GeSiO4 (Cmmm) | GW (G0W0 from PBE) | calculated smallest valence-to-conduction band gap at the same k-point: 4.937 eV
BiGaFe3 (R-3m), +1.6% isotropic strain within the (0001) plane | r2SCAN | magnetization M: 1.46 μB per atom
Zn3Sb2 (P4_2/nmc) | PBE | mean density of states in a window of roughly ±0.4 eV centred on EF: 0.148 states/eV per atom
Si4GeSn3 (P2), -3% biaxial strain in the (001) plane | MACE-MPA-0 (machine-learned potential) | average volume per atom: 25.3 A^3/atom
Ru2Co3Au3 (P4mm), +2% uniaxial strain along [100] | RPBE | magnetization M: 1.00 μB per atom
NiCoTi2Ge2 (Pmn2_1), -1.2% isotropic strain within the (001) plane | PBE | lattice parameter along the a axis: 3.720 Å | unit-cell parameter b: 6.180 Å | c-axis length: 7.187 Å | theoretical density: 7.209 g/cm3 | mean nearest-neighbour distance: 2.440 Å | shortest center-to-vertex distance in the Co coordination polyhedron: 2.354 Å
SnVS2Se2, 2D sheet, uniaxially strained in-plane by +1.5%, normal to a shortest lattice vector | MACE-MPA-0 (machine-learned potential) | E_strain: 1.291 meV per atom | in-plane uniaxial stress (+ tensile, − compressive): 0.699 N/m
RuPBr (P-6m2), at 0.5 GPa | rVV10 | mean density of states in a window of roughly ±0.2 eV centred on EF: 0.613 states/eV per atom | spin polarization around the Fermi energy: 8.84 % | largest atomic spin magnetic moment: 2.791 μ_B
TiSi (Fm-3m) | LDA | mean density of states in a window of roughly ±0.2 eV centred on EF: 0.299 states/eV per atom | Fermi velocity averaged over the Fermi surface: 3.589 10⁵ m/s
BiCuK2I6 (Fm-3m) | PBEsol | average volume per atom: 39.2 A^3/atom
Si7C (P3m1) | LDA | mean density of states in a window of roughly ±0.2 eV centred on EF: 0.094 states/eV per atom
Al3SbAs2 (Imm2) | revPBE | min. optical phonon freq. at Γ (imag. as negative): 78.41 1/cm